DFT results

At the DFT (r2SCAN) level, monoclinic AcO6ReTl2 (C2/m) shows an average QTAIM charge of Tl of 0.80 e, an average QTAIM charge of Ac of 2.32 e, an average QTAIM charge of Re of 3.12 e and an average QTAIM charge of O of -1.17 e. At the DFT (r2SCAN) level, BaNbVO6 (P3) shows an average QTAIM charge of Ba of 1.71 e, an average QTAIM charge of Nb of 2.79 e, an average QTAIM charge of V of 2.34 e and an average QTAIM charge of O of -1.14 e. At the DFT (r2SCAN) level, SrPd2ZnAl (I-4m2) shows an average QTAIM charge of Sr of 1.40 e, an average QTAIM charge of Pd of -1.53 e, an average QTAIM charge of Zn of 0.19 e and an average QTAIM charge of Al of 1.46 e. At the DFT (r2SCAN) level, Sr3PdGa3Ge2 (P-62m) shows an average QTAIM charge of Sr of 1.32 e, an average QTAIM charge of Pd of -0.98 e, an average QTAIM charge of Ga of -0.15 e and an average QTAIM charge of Ge of -1.26 e. At the DFT (r2SCAN) level, tetragonal GeNbZr (P4/nmm) shows an average QTAIM charge of Zr of 1.32 e, an average QTAIM charge of Nb of 0.41 e and an average QTAIM charge of Ge of -1.73 e. At the r2SCAN+rVV10 level, triclinic RbS4Sb2 (P-1) shows an average QTAIM charge of Rb of 0.84 e, an average QTAIM charge of Sb of 1.22 e and an average QTAIM charge of S of -0.82 e. According to r2SCAN+rVV10, orthorhombic AsMgSbSr2 (Cmc2_1) has an average QTAIM charge of Sr of 1.41 e, an average QTAIM charge of Mg of 1.53 e, an average QTAIM charge of Sb of -2.14 e and an average QTAIM charge of As of -2.20 e. At the r2SCAN+rVV10 level, trigonal BrHgInS (P3m1) shows an average QTAIM charge of Hg of 0.19 e, an average QTAIM charge of In of 1.12 e, an average QTAIM charge of S of -0.88 e and an average QTAIM charge of Br of -0.43 e. According to DFT (r2SCAN), monoclinic AsGeIr (P2_1/c) has an average QTAIM charge of Ir of -0.49 e, an average QTAIM charge of Ge of 0.52 e and an average QTAIM charge of As of -0.02 e. At the r2SCAN+rVV10 level, TaSe3 (Pmmn) shows an average QTAIM charge of Ta of 1.80 e and an average QTAIM charge of Se of -0.60 e. At the r2SCAN+U level, tetragonal F8Li2PuTi (I-4) shows an average QTAIM charge of Li of 0.92 e, an average QTAIM charge of Pu of 2.35 e, an average QTAIM charge of Ti of 2.24 e and an average QTAIM charge of F of -0.80 e. According to DFT (r2SCAN), monoclinic Mg2NbPd8 (C2/m) has an average QTAIM charge of Mg of 1.59 e, an average QTAIM charge of Nb of 1.54 e and an average QTAIM charge of Pd of -0.59 e. According to DFT (r2SCAN), tetragonal AuIn3K (I4mm) has an average QTAIM charge of K of 0.76 e, an average QTAIM charge of Au of -1.01 e and an average QTAIM charge of In of 0.08 e. According to r2SCAN+U, hexagonal CO4Pu (P6_3/mmc) has an average QTAIM charge of Pu of 2.54 e, an average QTAIM charge of C of 2.36 e and an average QTAIM charge of O of -1.23 e. According to r2SCAN+rVV10, orthorhombic NH4MgPO4·6H2O (Pmn2_1) has an average QTAIM charge of N of -1.20 e, an average QTAIM charge of H of 0.61 e, an average QTAIM charge of Mg of 1.78 e, an average QTAIM charge of P of 3.86 e and an average QTAIM charge of O of -1.42 e. At the DFT (r2SCAN) level, orthorhombic F4LiNa2Rb (Cmcm) shows an average QTAIM charge of Rb of 0.88 e, an average QTAIM charge of Na of 0.89 e, an average QTAIM charge of Li of 0.90 e and an average QTAIM charge of F of -0.89 e. At the r2SCAN+rVV10 level, Cs2Li2CaI6 (C2/m) shows an average QTAIM charge of Cs of 0.85 e, an average QTAIM charge of Li of 0.89 e, an average QTAIM charge of Ca of 1.53 e and an average QTAIM charge of I of -0.83 e. At the r2SCAN+rVV10 level, C18H14N2O4S (P-1) shows an average QTAIM charge of C of 0.28 e, an average QTAIM charge of H of 0.17 e, an average QTAIM charge of O of -1.24 e, an average QTAIM charge of N of -1.33 e and an average QTAIM charge of S of 0.21 e. At the DFT (r2SCAN) level, orthorhombic Au4Y2Zn3 (Cmce) shows an average QTAIM charge of Y of 1.81 e, an average QTAIM charge of Au of -1.12 e and an average QTAIM charge of Zn of 0.28 e. At the DFT (r2SCAN) level, tetragonal AgCaSr2 (P4mm) shows an average QTAIM charge of Sr of 0.67 e, an average QTAIM charge of Ca of 0.51 e and an average QTAIM charge of Ag of -1.84 e. According to r2SCAN+U, monoclinic MoO11P3Pb2 (P2_1/c) has an average QTAIM charge of Pb of 1.56 e, an average QTAIM charge of Mo of 2.10 e, an average QTAIM charge of P of 3.87 e and an average QTAIM charge of O of -1.53 e. At the r2SCAN+rVV10 level, monoclinic SbSe3Si2Y6 (C2/m) shows an average QTAIM charge of Y of 1.75 e, an average QTAIM charge of Si of -2.12 e, an average QTAIM charge of Sb of -1.76 e and an average QTAIM charge of Se of -1.49 e. At the DFT (r2SCAN) level, monoclinic AsRhSn (P2_1/c) shows an average QTAIM charge of Rh of -0.54 e, an average QTAIM charge of Sn of 0.64 e and an average QTAIM charge of As of -0.10 e. At the DFT (r2SCAN) level, tetragonal AlNb2Pd9 (P4/mmm) shows an average QTAIM charge of Nb of 1.49 e, an average QTAIM charge of Pd of -0.51 e and an average QTAIM charge of Al of 1.57 e. At the DFT (r2SCAN) level, tetragonal AlNi12V3 (P4/mmm) shows an average QTAIM charge of V of 1.15 e, an average QTAIM charge of Ni of -0.45 e and an average QTAIM charge of Al of 2.01 e. At the DFT (r2SCAN) level, rhombohedral Ga2HgLi8 (R-3m) shows an average QTAIM charge of Li of 0.84 e, an average QTAIM charge of Hg of -2.42 e and an average QTAIM charge of Ga of -2.16 e. According to r2SCAN+rVV10, Al2Te5 (I4/m) has an average QTAIM charge of Al of 1.96 e and an average QTAIM charge of Te of -0.79 e. According to DFT (r2SCAN), Tb3InS6 (Pnnm) has an average QTAIM charge of Tb of 1.96 e, an average QTAIM charge of In of 1.44 e and an average QTAIM charge of S of -1.22 e. At the DFT (r2SCAN) level, tetragonal BaInPd2Sn (P4/nmm) shows an average QTAIM charge of Ba of 1.29 e, an average QTAIM charge of Pd of -0.86 e, an average QTAIM charge of In of 0.27 e and an average QTAIM charge of Sn of 0.16 e. According to DFT (r2SCAN), cubic Ga4Ni13Sc6 (Im-3m) has an average QTAIM charge of Sc of 1.55 e, an average QTAIM charge of Ni of -0.69 e and an average QTAIM charge of Ga of -0.09 e. According to DFT (r2SCAN), Zr7P4 (C2/m) has an average QTAIM charge of Zr of 1.11 e and an average QTAIM charge of P of -1.95 e. At the r2SCAN+U+rVV10 level, trigonal Cl8Co2KTl3 (P-3m1) shows an average QTAIM charge of K of 0.84 e, an average QTAIM charge of Tl of 0.79 e, an average QTAIM charge of Co of 1.23 e and an average QTAIM charge of Cl of -0.71 e.